DFT results

Within r2SCAN, Zr2VTe4 (C2/m) is found to have a magnetic moment of 0.3 Bohr magnetons per atom.
Within optB88-vdW, Ti2CrCN2 (Immm, No. 71) is found to have a magnetic moment of 0.4 Bohr magnetons per atom.
Within r2SCAN, the (10-10) face of V2Fe3Si (P63/mmc, No. 194) (8.0 Å thick film) (remark: doubtful) is found to have a magnetic moment of 0.8 Bohr magnetons per atom.
CeRh2Sn2 (P4/nmm, No. 129) was studied in r²SCAN+SOC, where its magnetic moment equals 0.2 Bohr magnetons per atom.
PdNi2 (P-3m1) was studied in r²SCAN+rVV10, where its magnetic moment equals 0.6 Bohr magnetons per atom.
The (001) surface of V5Se2S2 (C2/m) (6.4 Å film) was studied in PBEsol, where its magnetic moment equals 0.2 Bohr magnetons per atom.
Within optPBE-vdW, the (001) surface of TlFeBr3 (Pnma) (7.5 Å film) is found to have a magnetic moment of 0.8 Bohr magnetons per atom.
An ultrathin sheet of FeGeOSe (Pca21, No. 29) (thickness of 2 layers) was studied in vdW-DF-cx (remark: not the ground state), where its magnetic moment equals 1.0 Bohr magnetons per atom.
Within HSE06+D3(BJ), a sheet of NbFeSe2 (P21/c) (2 layers) is found to have a magnetic moment of 0.5 Bohr magnetons per atom.
The (001) face of FePt2 (I41/amd, No. 141) (17.2 Å thick film) was studied in PBEsol, where its magnetic moment equals 1.3 Bohr magnetons per atom.
Sc2MnGe2 (P4/mbm, No. 127) was studied in r²SCAN+rVV10 (remark: not the ground state), where its magnetic moment equals 0.7 Bohr magnetons per atom.
Within N12, a (101) thin film of NbRh (≈11 Å thick, Nb → V substitution at the outermost Nb sites) is found to have a magnetic moment of 0.2 Bohr magnetons per atom.
Fe3As (P63/mmc, No. 194) was studied in LDA, where its magnetic moment equals 1.7 Bohr magnetons per atom.
Within WC, the (110) surface of VCr2Mn (F-43m) (10.0 Å film) (remark: doubtful: the run may have ended in a false, metastable or unconverged electronic or spin state) is found to have a magnetic moment of 0.6 Bohr magnetons per atom.
The (11-20) surface of NiAgF2 (R-3m) (4.4 Å film) was studied in HISS, where its magnetic moment equals 0.4 Bohr magnetons per atom.
The (11-20) surface of Ta2VO6 (P-31m) (5.2 Å film) was studied in LDA+U, where its magnetic moment equals 0.3 Bohr magnetons per atom.
An ultrathin sheet of MnSnSe4 (C2/m, No. 12) (1 ML) was studied in optB86b-vdW, where its magnetic moment equals 0.5 Bohr magnetons per atom.
TiMn2Sb (Fm-3m) was studied in PBEsol+SOC, where its magnetic moment equals 0.2 Bohr magnetons per atom.
Within LDA (VWN), RuNi8 (I4/mmm, No. 139) is found to have a magnetic moment of 0.6 Bohr magnetons per atom.
Within r2SCAN, the (110) face of FePt5 (P4/mmm, No. 123) (5.8 Å thick film) is found to have a magnetic moment of 0.7 Bohr magnetons per atom.
Within PBEsol, the (100) face of NpCuPO (P4/nmm, No. 129) (7.4 Å thick film) is found to have a magnetic moment of 0.8 Bohr magnetons per atom.
Within r²SCAN+rVV10, the (101) face of Mn4FeNi5 (P4/mmm, No. 123) (10.7 Å thick film) is found to have a magnetic moment of 2.3 Bohr magnetons per atom.
The (110) face of CoPtCu (P4mm, No. 99) (5.7 Å thick film) was studied in r²SCAN+rVV10, where its magnetic moment equals 0.8 Bohr magnetons per atom.
Within r2SCAN, the (100) face of MnFeHfSi2 (I-4m2, No. 119) (3.7 Å thick film) is found to have a magnetic moment of 0.8 Bohr magnetons per atom.
K2RhF6 (P-3m1) was studied in r2SCAN, where its magnetic moment equals 0.1 Bohr magnetons per atom.
Fe3Ge (Pm-3m) was studied in LDA, where its magnetic moment equals 1.6 Bohr magnetons per atom. Experiment gives Fe3Ge (Pm-3m) a saturation moment per atom of 1.65 μB (cubic L1_2 (ε1), 0 K).
Within HSE06, the (11-20) surface of BaOsFeO6 (P312) (10.2 Å film) (remark: doubtful) is found to have a magnetic moment of 0.1 Bohr magnetons per atom.
The (100) face of MnCoSn4 (I422, No. 97) (6.4 Å thick film) was studied in HSE06, where its magnetic moment equals 0.8 Bohr magnetons per atom.
Within HSE06, a (10-10) thin film of TaCrAlC (thickness ≈ 8 Å, indices referred to the ordered cell) is found to have a magnetic moment of 0.6 Bohr magnetons per atom.
CuSO4 (P21/m, No. 11) was studied in optB86b-vdW+SOC (remark: not the ground state), where its magnetic moment equals 0.2 Bohr magnetons per atom.
The (11-20) face of CoNi (P-6m2, No. 187) (4.9 Å thick film) was studied in BEEF-vdW, where its magnetic moment equals 1.3 Bohr magnetons per atom.
KTmS2 (R-3m, No. 166) was studied in HSE12, where its magnetic moment equals 0.5 Bohr magnetons per atom.